Calculated properties

monoclinic Pb4Si7C in Pm
functional: optB88-vdW
density of states within about 0.4 eV of the Fermi level: 0.245 states/eV per atom